DFT results

PBE0-D3(BJ)/SMD//B3LYP-D4 with no outer waters predicts that the aqueous conversion of [La(C2H4NO2)2(H2O)5]⁺ (capped square antiprismatic, singlet, ligand bound by 2 amine N and 2 carboxyl O) to [La(C2H4NO2)2(H2O)6]⁺ (capped square antiprismatic, singlet, ligand bound by 1 amine N and 2 carboxyl O) (balanced by liquid water; ligand, in any protonation state: glycinate) (remark: not checked against measurements) has a standard Gibbs energy difference (products − reactants) at 25 °C of 13.0 kJ mol⁻¹. PBE0-D3(BJ)/SMD//B3LYP-D4 with no outer waters gives the aqueous conversion of [V(C2H5O7P2)(OH)(H2O)3]⁻ (octahedral, triplet, ligand bound by 2 phosphoryl O, protonated at alcohol O and phosphoryl O) to [V(C2H5O7P2)(OH)(H2O)2]⁻ (octahedral, triplet, ligand bound by 3 phosphoryl O, protonated at alcohol O and phosphoryl O) (balanced by liquid water; ligand, in any protonation state: 1-hydroxyethane-1,1-diphosphonate) (remark: not checked against measurements) a standard Gibbs energy difference (products − reactants) at 25 °C of 6.3 kJ mol⁻¹. r2SCAN-D4/SMD//B3LYP-D4 with no outer waters gives the aqueous conversion of [Ce(C2H7O7P2)(H2O)6]²⁺ (square antiprismatic, doublet, ligand bound by 2 phosphoryl O, protonated at alcohol O and phosphoryl O ×3) to [Ce(C2H7O7P2)(H2O)5]²⁺ (capped trigonal prismatic, doublet, ligand bound by 2 phosphoryl O, protonated at alcohol O and phosphoryl O ×3) (balanced by liquid water; ligand, in any protonation state: 1-hydroxyethane-1,1-diphosphonate) (remark: not checked against measurements; Ce's f orbital was held fixed, which can move it by several kJ/mol) a standard Gibbs energy difference (products − reactants) at 25 °C of 6.7 kJ mol⁻¹. r2SCAN-D4/SMD//B3LYP-D4 with no outer waters predicts that the aqueous conversion of [Zr(C4H3O6)(OH)2(H2O)2]⁻ (distorted pentagonal bipyramidal, singlet, ligand bound by 1 alcohol O, 1 alcohol OH and 1 carboxyl O, protonated at coordinated alcohol O) to [Zr(C4H3O6)(OH)2(H2O)]⁻ (octahedral, singlet, ligand bound by 1 alcohol O and 2 carboxyl O, protonated at alcohol O) (balanced by liquid water; ligand, in any protonation state: L-tartrate) (remark: not checked against measurements) has a standard Gibbs energy difference (products − reactants) at 25 °C of -13.9 kJ mol⁻¹. PBE0-D3(BJ)/SMD//B3LYP-D4 with no outer waters predicts that the aqueous conversion of [VO2(C2H4O2)2(H2O)2]⁺ (distorted octahedral, singlet, ligand bound by 2 carboxyl O, protonated at carboxyl O ×2) to [VO(C2H3O2)2(H2O)2]⁺ (pentagonal bipyramidal, singlet, ligand bound by 4 carboxyl O) (balanced by liquid water; ligand, in any protonation state: acetate) (remark: not checked against measurements) has a standard Gibbs energy difference (products − reactants) at 25 °C of 9.2 kJ mol⁻¹. r2SCAN-D4/SMD//B3LYP-D4 with no outer waters predicts that the aqueous conversion of [VO(C2H5O7P2)(OH)(H2O)2]²⁻ (distorted octahedral, doublet, ligand bound by 2 phosphoryl O, protonated at alcohol O and phosphoryl O) to [VO(C2H5O7P2)(OH)(H2O)]²⁻ (square pyramidal, doublet, ligand bound by 2 phosphoryl O, protonated at alcohol O and phosphoryl O) (balanced by liquid water; ligand, in any protonation state: 1-hydroxyethane-1,1-diphosphonate) (remark: not checked against measurements) has a standard Gibbs energy difference (products − reactants) at 25 °C of 4.7 kJ mol⁻¹. ωB97M-V/SMD//B3LYP-D4 with no outer waters gives the aqueous conversion of [Cd(C3H2O4)2(H2O)3]²⁻ (octahedral, singlet, ligand bound by 3 carboxyl O) to [Cd(C3H2O4)2(H2O)2]²⁻ (trigonal bipyramidal, singlet, ligand bound by 3 carboxyl O) (balanced by liquid water; ligand, in any protonation state: malonate) (remark: not checked against measurements) a standard Gibbs energy difference (products − reactants) at 25 °C of 3.2 kJ mol⁻¹. PBE0-D3(BJ)/SMD//B3LYP-D4 with no outer waters predicts that the aqueous conversion of [MoO(HPO4)(H2O)4] (distorted octahedral, singlet, ligand bound by 1 phosphoryl O, protonated at phosphoryl O) to [Mo(HPO4)(OH)2(H2O)3] (octahedral, triplet, ligand bound by 1 phosphoryl O, protonated at phosphoryl O) (balanced by liquid water; ligand, in any protonation state: phosphate) (remark: not checked against measurements) has a standard Gibbs energy difference (products − reactants) at 25 °C of -22.1 kJ mol⁻¹. PBE0-D3(BJ)/SMD//B3LYP-D4 with no outer waters gives the aqueous conversion of [Ir(C6H5N3)(OH)(H2O)4]²⁺ (octahedral, singlet, ligand bound by 1 ring N, protonated at ring N) to [Ir(C6H4N3)(H2O)5]²⁺ (octahedral, singlet, ligand bound by 1 ring N) (balanced by liquid water; ligand, in any protonation state: benzotriazole) (remark: not checked against measurements) a standard Gibbs energy difference (products − reactants) at 25 °C of 5.5 kJ mol⁻¹. LC-ωPBE-D3(BJ)/SMD//B3LYP-D4 with no outer waters predicts that the aqueous conversion of [Ce(NO3)(H2O)8]³⁺ (tricapped trigonal prismatic, singlet, ligand bound by 1 O) to [Ce(NO3)(H2O)7]³⁺ (capped square antiprismatic, singlet, ligand bound by 2 O) (balanced by liquid water; ligand, in any protonation state: nitrate) (remark: not checked against measurements) has a standard Gibbs energy difference (products − reactants) at 25 °C of -20.8 kJ mol⁻¹. PBE0-D3(BJ)/SMD//B3LYP-D4 with no outer waters gives the aqueous conversion of [Pb(C3H2O4)(OH)(H2O)2]⁻ (distorted seesaw, singlet, ligand bound by 1 carboxyl O) to [Pb(C3H2O4)(OH)(H2O)]⁻ (trigonal pyramidal, singlet, ligand bound by 1 carboxyl O) (balanced by liquid water; ligand, in any protonation state: malonate) (remark: not checked against measurements) a standard Gibbs energy difference (products − reactants) at 25 °C of -0.8 kJ mol⁻¹. r2SCAN-D4/SMD//B3LYP-D4 with no outer waters predicts that the aqueous conversion of [Mo(C2H5O7P2)(OH)(H2O)3]⁻ (octahedral, quartet, ligand bound by 2 phosphoryl O, protonated at alcohol O and phosphoryl O) to [Mo(C2H4O7P2)(H2O)3]⁻ (octahedral, quartet, ligand bound by 1 alcohol O and 2 phosphoryl O, protonated at phosphoryl O) (balanced by liquid water; ligand, in any protonation state: 1-hydroxyethane-1,1-diphosphonate) (remark: not checked against measurements) has a standard Gibbs energy difference (products − reactants) at 25 °C of 10.1 kJ mol⁻¹. LC-ωPBE-D3(BJ)/SMD//B3LYP-D4 with no outer waters predicts that the aqueous conversion of [Zr(C6H5O7)(OH)2(H2O)2]⁻ (capped octahedral, singlet, ligand bound by 1 alcohol O and 2 carboxyl O, protonated at carboxyl O) to [Zr(C6H5O7)(OH)2(H2O)]⁻ (octahedral, singlet, ligand bound by 1 alcohol OH and 2 carboxyl O, protonated at coordinated alcohol O) (balanced by liquid water; ligand, in any protonation state: citrate) (remark: not checked against measurements) has a standard Gibbs energy difference (products − reactants) at 25 °C of -9.1 kJ mol⁻¹. PBE0-D3(BJ)/SMD//B3LYP-D4 with no outer waters predicts that the aqueous conversion of [Ti(C6H4O2)2(OH)2]²⁻ (distorted octahedral, singlet, ligand bound by 4 phenolic O) to [TiO(C6H4O2)2]²⁻ (square pyramidal, singlet, ligand bound by 4 phenolic O) (balanced by liquid water; ligand, in any protonation state: catecholate) (remark: not checked against measurements) has a standard Gibbs energy difference (products − reactants) at 25 °C of 10.5 kJ mol⁻¹. PBE0-D3(BJ)/SMD//B3LYP-D4 with no outer waters gives the aqueous conversion of [TeO(C3H3O4)2(OH)3]⁻ (octahedral, singlet, ligand bound by 2 carboxyl O, protonated at carboxyl O ×2) to [TeO(C3H2O4)(C3H3O4)(OH)2]⁻ (octahedral, singlet, ligand bound by 3 carboxyl O, protonated at carboxyl O) (balanced by liquid water; ligand, in any protonation state: malonate) (remark: not checked against measurements) a standard Gibbs energy difference (products − reactants) at 25 °C of -0.1 kJ mol⁻¹. PBE0-D3(BJ)/SMD//B3LYP-D4 with no outer waters predicts that the aqueous conversion of [Co(C2H6NO)(H2O)4]²⁺ (octahedral, singlet, ligand bound by 1 alcohol O and 1 amine N) to [Co(C2H7NO)(OH)(H2O)3]²⁺ (octahedral, singlet, ligand bound by 1 alcohol OH and 1 amine N, protonated at coordinated alcohol O) (balanced by liquid water; ligand, in any protonation state: ethanolamine) (remark: not checked against measurements) has a standard Gibbs energy difference (products − reactants) at 25 °C of 5.3 kJ mol⁻¹. LC-ωPBE-D3(BJ)/SMD//B3LYP-D4 with no outer waters gives the aqueous conversion of [WO2(C6H5O)(OH)2]⁻ (trigonal bipyramidal, singlet, ligand bound by 1 phenolic O) to [WO3(C6H5O)]⁻ (tetrahedral, singlet, ligand bound by 1 phenolic O) (balanced by liquid water; ligand, in any protonation state: phenolate) (remark: not checked against measurements) a standard Gibbs energy difference (products − reactants) at 25 °C of -5.5 kJ mol⁻¹. ωB97M-V/SMD//B3LYP-D4 with no outer waters gives the aqueous conversion of [Zn(C2H2N3)(C2H3N3)(H2O)4]⁺ (octahedral, singlet, ligand bound by 2 ring N, protonated at ring N) to [Zn(C2H3N3)2(OH)(H2O)]⁺ (tetrahedral, singlet, ligand bound by 2 ring N, protonated at ring N ×2) (balanced by liquid water; ligand, in any protonation state: 1,2,4-triazole) (remark: not checked against measurements) a standard Gibbs energy difference (products − reactants) at 25 °C of -2.6 kJ mol⁻¹. ωB97M-V/SMD//B3LYP-D4 with no outer waters predicts that the aqueous conversion of [Co(C10H8N2)(H2O)4]²⁺ (octahedral, quartet, ligand bound by 2 ring N) to [Co(C10H8N2)(H2O)3]²⁺ (trigonal bipyramidal, quartet, ligand bound by 2 ring N) (balanced by liquid water; ligand, in any protonation state: 2,2′-bipyridine) (remark: not checked against measurements) has a standard Gibbs energy difference (products − reactants) at 25 °C of 12.5 kJ mol⁻¹. PBE0-D3(BJ)/SMD//B3LYP-D4 with no outer waters predicts that the aqueous conversion of [Co(C7H4O3)(H2O)4] (octahedral, quartet, ligand bound by 1 carboxyl O and 1 phenolic O) to [Co(C7H4O3)(H2O)5] (octahedral, quartet, ligand bound by 1 carboxyl O) (balanced by liquid water; ligand, in any protonation state: salicylate) (remark: not checked against measurements) has a standard Gibbs energy difference (products − reactants) at 25 °C of 30.9 kJ mol⁻¹. ωB97M-V/SMD//B3LYP-D4 with no outer waters gives the aqueous conversion of [Ce(C7H5O2)(H2O)7]²⁺ (capped square antiprismatic, doublet, ligand bound by 2 carboxyl O) to [Ce(C7H5O2)(H2O)6]²⁺ (dodecahedral, doublet, ligand bound by 2 carboxyl O) (balanced by liquid water; ligand, in any protonation state: benzoate) (remark: not checked against measurements) a standard Gibbs energy difference (products − reactants) at 25 °C of 3.9 kJ mol⁻¹. PBE0-D3(BJ)/SMD//B3LYP-D4 with no outer waters gives the aqueous conversion of [Sn(HSO4)(H2O)4]⁺ (roughly square pyramidal, singlet, ligand bound by 1 sulfuryl O, protonated at sulfuryl O) to [Sn(HSO4)(H2O)3]⁺ (seesaw, singlet, ligand bound by 1 sulfuryl O, protonated at sulfuryl O) (balanced by liquid water; ligand, in any protonation state: sulfate) (remark: not checked against measurements) a standard Gibbs energy difference (products − reactants) at 25 °C of -8.1 kJ mol⁻¹. ωB97M-V/SMD//B3LYP-D4 with no outer waters gives the aqueous conversion of [Sn(C2H3N3)2(H2O)3]²⁺ (roughly square pyramidal, singlet, ligand bound by 2 ring N, protonated at ring N ×2) to [Sn(C2H3N3)2(H2O)2]²⁺ (seesaw, singlet, ligand bound by 2 ring N, protonated at ring N ×2) (balanced by liquid water; ligand, in any protonation state: 1,2,4-triazole) (remark: not checked against measurements) a standard Gibbs energy difference (products − reactants) at 25 °C of -7.9 kJ mol⁻¹. ωB97M-V/SMD//B3LYP-D4 with no outer waters gives the aqueous conversion of [Ru(C3H3O4)(H2O)4]⁺ (octahedral, singlet, ligand bound by 2 carboxyl O, protonated at carboxyl O) to [Ru(C3H3O4)(H2O)5]⁺ (octahedral, singlet, ligand bound by 1 carboxyl O, protonated at carboxyl O) (balanced by liquid water; ligand, in any protonation state: malonate) (remark: not checked against measurements) a standard Gibbs energy difference (products − reactants) at 25 °C of 5.1 kJ mol⁻¹.